Computed values

| crystal | symmetry | system | functional | remark | result |
|---|---|---|---|---|---|
| monoclinic HfO2 | P21/c | La on Hf's site next to Si on Hf's site | r²SCAN | some electrons of La_Hf–Si_Hf(-3) may be the host's own | metastable transition level above valence band (-2/-3) 4.47 eV |
| (112)-oriented MnMgSe2 surface | P-4m2 | MnMgSe2 termination above MnMgSe2, from the bulk band edges | HSE06 | - | ionization energy 6.70 eV |
| disilicon dinitride oxide (Si2N2O) | Cmc21 | Al_Si-B_Si pair | HSE06 | shallow levels aren't counted | highest stable charge 1 e; lowest stable charge -2 e |
| (0001)-oriented Sn5Al4Li9 surface | P-3m1 | a half layer of Li termination above Li and Sn | r²SCAN | - | work function 2.60 eV |